Computed values

1. Sn2Ca4N, film with its surfaces parallel to the (001) planes, approximately 7 Å thick, indexed in the ordered unit cell, with Mg on the outermost Ca sites: r²SCAN D(E) averaged from about 0.2 eV below to about 0.2 eV above EF 0.302 states/eV per atom
2. Rb2PtC6N6 (space group P-31m): GGA-PBEsol elastic stiffness coefficient c44 9.54 GPa, ν_VRH 0.351, speed of sound (longitudinal, polycrystalline) 2.944 km s⁻¹, isotropic aggregate VS 1.411 km s⁻¹, θD^el 165.7 K
3. monoclinic Ge6Si3C (space group Cm, No. 8), bismuth substituting for germanium (Bi_Ge) (site 3 of 6), site fraction 1/18: GGA-PBEsol (remark: doubtful: it relaxed to a cell whose proportions differ from the given one's by over 8%) substitution energy E_sub 1.8 eV
4. trigonal ordered PtSe0.5S1.5 (space group P-3m1, No. 164): r2SCAN+D3(BJ) calculated band gap 0.5 eV
5. monoclinic CrTaHfN3 (space group C2/m, No. 12): MACE-MPA-0 (machine-learned potential) shear modulus (VRH average) 78.80 GPa, modulus of elasticity (Hill average) 210.0 GPa, highest zone-center phonon frequency of the computed cell 563.2 cm⁻¹, ν_VRH 0.332, speed of sound (longitudinal, polycrystalline) 5.099 km s⁻¹, isotropic aggregate VS 2.556 km s⁻¹
6. (100) tetragonal In2PdRhLa surface (space group P4/nmm, No. 129), 9.1-Å-thick slab: r²SCAN D(E) averaged from about 0.2 eV below to about 0.2 eV above EF 0.579 states/eV per atom
7. Al3GaAs4 (space group P-43m): r²SCAN shear modulus (VRH average) 45.54 GPa, modulus of elasticity (Hill average) 113.8 GPa, elastic stiffness coefficient c11 117.0 GPa, elastic stiffness coefficient c12 54.92 GPa, elastic stiffness coefficient c44 58.88 GPa, ν_VRH 0.249
8. Ru3Rh2CoAl6 (space group Immm), (001) surface, 18.8 Å film: HSE03 workfunction 4.7 eV
9. BiSO (space group I4/mmm), (100) surface, 7.8 Å film: r²SCAN E_vac − E_CBM 3.5 eV
10. tetragonal ordered FeSn0.75Ge0.25 (space group P4/mmm, No. 123): GGA-PBEsol atomic volume 14 Å3/atom
11. RaCrS2, (001) film, about 9 Å thick (on the ordered crystal's own axes), with O for the outermost S: HSEsol (remark: doubtful: this k-mesh is coarse for a metal) workfunction 1.5 eV
12. tetragonal Al4Co6NiCu (space group I4/mmm, No. 139): PBEsol+DMFT largest local d moment surviving at long times in the paramagnet 0.431 μB, maximum equal-time d-shell moment 1.434 μB, quasiparticle mass enhancement 1.887